zincblende SiC, phosphorus interstitial (P_{i}), charge state +1
functional: HSE06 (partly with r2SCAN force constants) + T-matrix
remark: not checked against measurements; the defect's scattering is probably a little low; a charged defect's resonance can depend on the cell's size; from a small supercell, whose images affect the defect strongly
lowest resonant phonon-scattering frequency, sharp or broad, from the scattering phase shifts: 5.3 THz